rhombohedral AgCu7O4 [R-3m, no. 166]
functional: PBEsol
remark: doubtful
formation energy per atom: -0.37 eV/atom

cubic CoW [Pm-3m, no. 221], same cell size and shape as TaCo
functional: LDA (VWN)
calculated energy gap: 0.00 eV

monoclinic HfPtSe4 [C2/m, no. 12], -2% equibiaxial strain in (100)
functional: rev-vdW-DF2
volume: 23.0 Å3/atom

rhombohedral ordered Hf0.6Ti0.4N [R-3m, no. 166], uniaxial strain ε = +1% along [0001]
functional: PBE
calculated energy gap: 0.00 eV

NbTe2, sheet
functional: PBE
mean nearest-neighbour distance: 2.814 Å
thickness d from the bottommost to the topmost atom: 3.712 Å
lattice parameter a: 3.663 Å
⟨d_NN⟩ (Te site, 3-fold coordination): 2.814 Å

TiMoCSi [R3m]
functional: PBEsol
volume: 12.7 Å3/atom

orthorhombic NTaTi [Cmmm, no. 65]
functional: TPSS
calculated energy gap: 0.00 eV

Sn2Bi2Se5 [Cm]
functional: PET-OMat-S (machine-learned potential)
formation energy per atom: -0.38 eV/atom